Calculated properties

With DFT-PBEsol, we obtain for an isolated In adatom on single-layer WSe2 (unreacted with the surface) (remark: the same calculation in r2SCAN+rVV10 missed its lab check) a binding energy against the free atom (positive if bound) of 0.98 eV.
With HSE06-D3//r2SCAN+rVV10, we obtain for HfCp(NMe2)3 adsorbed on Si(100)-(2×1), with one OH and one H on each dimer, and every OH on the same side of the row (molecular adsorbate, areal density 0.85 nm⁻²) (remark: not checked against measurements) an adsorption energy (negative if bound) of -1.04 eV.